## CuInSeS (space group #9)
HSE06 results
ΔEf: -0.6 eV per atom

## Ba₂TiMnSe₆ (space group #164)
PBEsol results
ΔEf: -1.3 eV per atom

## Li₆LaCeBi₄ (space group #12)
MACE-MPA-0 (machine-learned potential) results
ΔEf: -0.7 eV per atom

## Cu₂SnP₂ (space group #164)
HSE06 results
remark: doubtful: it includes the strain energy of another functional's geometry
ΔEf: 0.0 eV per atom

## Sr4HfTi3O11 (space group Pm)
PBEsol results
ΔEf: -3.2 eV per atom

## Sr₅O₄ (space group #87)
PBEsol results
ΔEf: -2.4 eV per atom

## SrPb₂Te₂Se (space group #5)
mBEEF results
remark: doubtful: it includes the strain energy of another functional's geometry
ΔEf: -1.0 eV per atom

## Ag₂InSbSe₄ (space group #39)
PBEsol results
ΔEf: -0.2 eV per atom

## SrPbZr₃O₈ (space group #8)
PBEsol results
ΔEf: -3.0 eV per atom

## Sr₃Zr₂PbO₉ (space group #164)
SCAN results
ΔEf: -3.0 eV per atom

## Ca3Ga4Al2 (space group C2/m)
LDA results
remark: doubtful: it includes the strain energy of another functional's geometry
ΔEf: -0.5 eV per atom

## ordered CdS₀.₄Se₀.₄Te₀.₂ (space group #8)
PET-OMAD-S (machine-learned potential) results
ΔEf: -0.5 eV per atom

## Sr₂Au₃Zn₄Sn (space group #115)
r2SCAN results
ΔEf: -0.5 eV per atom

## Ta2IrAl3 (space group P63/mmc)
BEEF-vdW results
ΔEf: -0.6 eV per atom

## Ba₃La₄O₉ (space group #146)
SCAN results
remark: doubtful: it includes the strain energy of another functional's geometry
ΔEf: -3.4 eV per atom

## MnNi₅Zn₆ (space group #71)
r2SCAN results
ΔEf: -0.2 eV per atom

## AgInBi (space group #71)
LDA results
remark: doubtful: it includes the strain energy of another functional's geometry
ΔEf: 0.0 eV per atom

## thortveitite-type Sc2Ge2O7 (space group C2/m)
PBEsol results
ΔEf: -2.6 eV per atom

## MgAu6Zn5 (space group Immm)
r2SCAN results
ΔEf: -0.3 eV per atom

## MoVS₃Te (space group #156)
r2SCAN+rVV10 results
remark: doubtful: it includes the strain energy of another functional's geometry
ΔEf: -0.8 eV per atom

## MnRuIr₄ (space group #10)
PET-OMat-S (machine-learned potential) results
ΔEf: -0.1 eV per atom

## Pt₉CuZn₂ (space group #123)
HSE06 results
ΔEf: -0.3 eV per atom

## HfZrTaTe₆ (space group #8)
LDA results
remark: doubtful: it includes the strain energy of another functional's geometry
ΔEf: -0.6 eV per atom

## HfRhGe (space group #189)
PBEsol results
ΔEf: -0.9 eV per atom